Simulation summary

When NiRu2Pt2 (I4/mmm) is calculated with r2SCAN, the electrons per atom (filled shells, Ni 3d) is 8.7, the band centre from the Fermi level (filled shells, Ni 3d) is -2.07 eV, the electrons per atom (filled shells, Ru 4d) is 7.1, the band centre from the Fermi level (filled shells, Ru 4d) is -3.21 eV, the electrons per atom (filled shells, Pt 5d) is 8.9 and the band centre from the Fermi level (filled shells, Pt 5d) is -3.85 eV.
When monoclinic Al1 B1 H3 Na1 O10 P2 (C2/c) is calculated with r2SCAN, the electrons per atom (filled shells, Al 3p) is 0.7, the band centre from the valence band top (filled shells, Al 3p) is -4.91 eV, the electrons per atom (filled shells, H 1s) is 0.4, the band centre from the valence band top (filled shells, H 1s) is -6.72 eV, the electrons per atom (filled shells, B 2p) is 1.1 and the band centre from the valence band top (filled shells, B 2p) is -6.29 eV.
We ran r2SCAN+rVV10 on monoclinic C12H10Br2Se2 (P21) and found that its electrons per atom (filled shells, C 2p) is 3.1, its electrons per atom (filled shells, H 1s) is 0.7, its band centre from the valence band top (filled shells, H 1s) is -5.89 eV, its electrons per atom (filled shells, Se 4p) is 3.8, its electrons per atom (filled shells, Br 4p) is 5.3 and its band centre from the valence band top (filled shells, Br 4p) is -2.10 eV.
When Sc5PtCu2 (I4/mcm) is calculated with r2SCAN, the electrons per atom (filled shells, Sc 3d) is 1.9, the band centre from the Fermi level (filled shells, Sc 3d) is -1.68 eV, the electrons per atom (filled shells, Pt 5d) is 9.0, the band centre from the Fermi level (filled shells, Pt 5d) is -3.98 eV, the electrons per atom (filled shells, Cu 3d) is 9.7 and the band centre from the Fermi level (filled shells, Cu 3d) is -3.57 eV.
We ran r2SCAN on cubic H3 Sc1 (Fm-3m) and found that its electrons per atom (filled shells, Sc 3d) is 2.0, its band centre from the Fermi level (filled shells, Sc 3d) is -5.04 eV, its electrons per atom (filled shells, H 1s) is 1.2 and its band centre from the Fermi level (filled shells, H 1s) is -6.25 eV.
When IrPt2Ag (R-3m) is calculated with r2SCAN, the electrons per atom (filled shells, Ir 5d) is 7.9, the band centre from the Fermi level (filled shells, Ir 5d) is -3.48 eV, the electrons per atom (filled shells, Pt 5d) is 9.0, the band centre from the Fermi level (filled shells, Pt 5d) is -3.50 eV, the electrons per atom (filled shells, Ag 4d) is 9.8 and the band centre from the Fermi level (filled shells, Ag 4d) is -4.56 eV.
When triclinic C20H20CdN2O8 (P-1) is calculated with r2SCAN+rVV10, the electrons per atom (filled shells, N 2p) is 3.4, the band centre from the valence band top (filled shells, N 2p) is -4.79 eV, the electrons per atom (filled shells, H 1s) is 0.6, the band centre from the valence band top (filled shells, H 1s) is -6.46 eV, the electrons per atom (filled shells, Cd 4d) is 10 and the band centre from the valence band top (filled shells, Cd 4d) is -6.74 eV.
When VPd6Au3 (P21/m) is calculated with r2SCAN, the electrons per atom (filled shells, V 3d) is 3.6, the band centre from the Fermi level (filled shells, V 3d) is -2.14 eV, the electrons per atom (filled shells, Pd 4d) is 9.3, the band centre from the Fermi level (filled shells, Pd 4d) is -2.65 eV, the electrons per atom (filled shells, Au 5d) is 9.7 and the band centre from the Fermi level (filled shells, Au 5d) is -4.12 eV.
We ran r2SCAN+U on hexagonal Co1 K3 O3 (P63/m) and found that its electrons per atom (filled shells, K 3p) is 6.0, its band centre from the valence band top (filled shells, K 3p) is -12.86 eV, its electrons per atom (filled shells, Co 3d) is 6.9, its band centre from the valence band top (filled shells, Co 3d) is -4.26 eV, its electrons per atom (filled shells, O 2p) is 5.2 and its band centre from the valence band top (filled shells, O 2p) is -1.82 eV.
When tetragonal Ba2 Rh4 Sb1 Sn3 (P-4m2) is calculated with r2SCAN, the electrons per atom (filled shells, Sn 5p) is 2.8, the band centre from the Fermi level (filled shells, Sn 5p) is -2.88 eV, the electrons per atom (filled shells, Sb 5s) is 1.6, the band centre from the Fermi level (filled shells, Sb 5s) is -9.73 eV, the electrons per atom (filled shells, Sb 5p) is 3.5 and the band centre from the Fermi level (filled shells, Sb 5p) is -3.32 eV.
We ran r2SCAN+U on rhombohedral Fe1 La2 O6 Sn1 (R-3) and found that its electrons per atom (filled shells, Sn 5s) is 0.6, its band centre from the valence band top (filled shells, Sn 5s) is -8.19 eV, its electrons per atom (filled shells, Sn 5p) is 0.8, its band centre from the valence band top (filled shells, Sn 5p) is -5.61 eV, its electrons per atom (filled shells, O 2p) is 5.0 and its band centre from the valence band top (filled shells, O 2p) is -3.86 eV.
We ran r2SCAN on SrMgGe (Pnma) and found that its electrons per atom (filled shells, Ge 4s) is 1.7, its band centre from the valence band top (filled shells, Ge 4s) is -8.15 eV, its electrons per atom (filled shells, Ge 4p) is 4.4 and its band centre from the valence band top (filled shells, Ge 4p) is -1.82 eV.
When cubic In1 Ni1 Pt1 Sc1 (F-43m) is calculated with r2SCAN, the electrons per atom (filled shells, In 5s) is 1.2, the band centre from the Fermi level (filled shells, In 5s) is -6.70 eV, the electrons per atom (filled shells, In 5p) is 2.6 and the band centre from the Fermi level (filled shells, In 5p) is -3.47 eV.
We ran r2SCAN on monoclinic Cu8 Sc3 (C2/m) and found that its electrons per atom (filled shells, Sc 3d) is 2.1, its band centre from the Fermi level (filled shells, Sc 3d) is -2.43 eV, its electrons per atom (filled shells, Cu 3d) is 9.7 and its band centre from the Fermi level (filled shells, Cu 3d) is -3.34 eV.
We ran r2SCAN on Ru5Ir7 (Cm) and found that its electrons per atom (filled shells, Ru 4d) is 7.1, its band centre from the Fermi level (filled shells, Ru 4d) is -3.29 eV, its electrons per atom (filled shells, Ir 5d) is 7.8 and its band centre from the Fermi level (filled shells, Ir 5d) is -3.88 eV.
When hexagonal F6 La1 Rb2 (P-62m) is calculated with r2SCAN, the electrons per atom (filled shells, F 2p) is 5.6 and the band centre from the Fermi level (filled shells, F 2p) is -1.04 eV.